Q: What does LDA give for GePb₃ (P2/m)?
A: The mean distance from the Pb site to its 4 nearest neighbours is 3.245 Å.

Q: What does PBEsol give for MgPb3ZnTe5 (Cm)?
A: The mean distance from the Pb site to its 4 nearest neighbours is 3.151 Å.

Q: What does PBEsol give for PbLa2ZrO6 (P21/c)?
A: The mean distance from the Pb site to its 4 nearest neighbours is 2.403 Å.

Q: What does PBEsol give for PbSi₅N₈ (Pm)?
A: The mean distance from the Pb site to its 4 nearest neighbours is 2.081 Å.

Q: What does r²SCAN give for PbSi₇C₈ (Pm)?
A: The mean distance from the Pb site to its 4 nearest neighbours is 2.149 Å.